Computed values

According to DFT-r2SCAN, hcp-Ru STGB (20-21)[1-210] with Zr solute (most open Ru substitutional site, solute coverage 1/0.72 nm⁻²) (remark: this method missed its lab check) has a segregation energy from a substitutional site in bulk Ru (negative if bound) of -0.99 eV.